DFT results

Compound & Space group & System & Theory & Result \\
\hline
L10 CuNi & - & - & PET-MAD-S 1.6 (machine-learned potential) & volume 11 Å³/atom \\
K2PbSnBr6 & P4/mmm & at 2 GPa & B3LYP & theoretical smallest direct gap 1.407 eV \\
EuCrAl3 & P63/mmc & - & PBE+U & energy of formation -0.1 eV/atom \\
HfNF & F$\bar{4}$3m & uniaxial strain ε = -2.4% along [111] & PET-MAD-S 1.6+D3(BJ) (machine-learned potential) & energy relative to the unstrained cell 3.064 meV/atom; uniaxial stress, positive in tension -3.876 GPa \\
InGaSb2 & P3m1 & +2% biaxial strain in the (0001) plane & PET-OMat-S+D3(BJ) (machine-learned potential) & lowest optical phonon at the zone centre (negative if imaginary) 29.01 cm⁻¹ \\
Zr2NiAuIn & Cmmm & - & revPBE & energy of formation -0.5 eV/atom \\
MnFeCo$_{3}$Ni$_{3}$ & P4mm & - & AM05 & volume 10 Å³/atom \\
D023 Pd$_{3}$Tl & - & (110) biaxial strain, ε$_{∥}$ = +1.5%, ε$_{⊥}$ = 0 & PET-OMAD-S (machine-learned potential) & energy relative to the unstrained cell 7.260 meV/atom; mean in-plane stress, positive in tension 4.658 GPa \\
HgZnPt$_{2}$F$_{12}$ & P$\bar{1}$ & - & PET-MAD-S 1.6 (machine-learned potential) & bulk modulus 39 GPa \\
TiW & Pm$\bar{3}$m & uniaxial strain ε = -1.2% along [111] & EAM (force field) & volume 16 Å³/atom \\
NiSnTa$_{2}$O$_{8}$ & C2/m & - & PET-OMat-S (machine-learned potential) & bulk modulus 73 GPa \\
cubic perovskite cesium tin iodide & - & - & GGA-PBEsol & energy of formation -1.1 eV/atom \\
In$_{3}$Te$_{2}$S & I4/mmm & under 6 GPa & GGA-PBEsol & density of states within about 0.2 eV of the Fermi level 0.394 states/eV per atom \\
PbTi$_{2}$ZrO$_{6}$ & P4/mmm & - & GGA-PBE & net moment 0.1 μB/atom \\
lead(II) chloride & - & 2D slab & revPBE & mean in-plane Young's modulus of the sheet 16.79 N/m \\
Mo$_{2}$S$_{3}$Te & P3m1 & - & HSE06@PBE & theoretical band gap 0.8 eV \\